Computed values

According to ωB97X-D3(BJ), gaseous Ir(CO)(NO) (name: carbonyl(nitrosyl)iridium) has a distance between Ir and C of 1.856 Å, a distance between Ir and N of 1.737 Å and an angle subtended at Ir by C and N of 121 deg. At the ωB97X-D3(BJ) level, the metathesis reaction Ir(CH₂CHCH₂)(CO)₃ + AlCl₃ → IrCl(CO)₃ + Al(CH₂CHCH₂)Cl₂ in the gas phase shows an internuclear separation of the reacting Ir–C bond in the first reactant of 2.13 Å, a BO_Mayer(Ir–C) of the reacting bond in reactant 1 of 1.79, an Ir partial charge in the first reactant (Hirshfeld scheme) of 0.07 e, a bond distance d(Al–Cl) (reactant 2, reacting bond) of 2.07 Å, a Mayer bond order of the reacting Al-Cl bond in the second reactant of 1.27 and an aluminum partial charge in reactant 2 (Hirshfeld scheme) of 0.54 e.